Li2SiF6 (P321): calculated and measured properties

### Lattice constant c
| source | value | notes |
|---|---|---|
| r²SCAN | 4.506 Å | calculated |
| HSE06 | 4.572 Å | calculated |
| lab | 4.558 Å | trigonal, X-ray diffraction |
| lab | 4.56 Å | hexagonal |

### Density
| source | value | notes |
|---|---|---|
| HSE06 | 2.9 g/cm³ | calculated |
| r2SCAN+rVV10 | 3.05 g/cm³ | calculated |
| r²SCAN | 2.99 g/cm³ | calculated |
| lab | 2.8 g/cm³ | hexagonal |
| lab | 2.914 g/cm³ | trigonal, X-ray density |

### Formation energy
| source | value | notes |
|---|---|---|
| SevenNet-l3i5+D3(BJ) (machine-learned potential) | -3.202 eV/atom | calculated |
| HSE06 | -3.281 eV/atom | calculated |
| r2SCAN+rVV10 | -3.421 eV/atom | calculated |
| PBEsol | -3.168 eV/atom | calculated |
| r²SCAN | -3.384 eV/atom | calculated |
| PET-MAD-S 1.6 (machine-learned potential) | -3.4 eV/atom | calculated |
| r2SCAN+D3(BJ) | -3.408 eV/atom | calculated |
| lab | -2880 kJ/mol, or -3.317 eV/atom | formation enthalpy, 298.15 K |